Simulation summary

monoclinic zirconia (space group P2<sub>1</sub>/c), Mo at the Zr position, charge -1, spin 3/2, about C1 symmetry, nucleus: Zr with 7 O at 2.06 to 2.27 Å, 3.18 Å from the atom with the most spin by HSE (remark: hardly checked against measurements for such a metal; the isotropic part is numerically unsure by about 3 MHz; the isotropic part lacks core polarization) → zirconium-91 principal hyperfine coupling (smallest in magnitude) -3.76 MHz, zirconium-91 principal hyperfine coupling (intermediate in magnitude) -4.14 MHz, A(⁹¹Zr) principal value (largest in magnitude) -4.73 MHz